Calculated properties

Y4C2BiS [P-6m2] by r2SCAN → imaginary part of the dielectric constant due to interband transitions at 3 eV 6.5, imaginary part of the dielectric constant due to interband transitions at 5 eV 8.0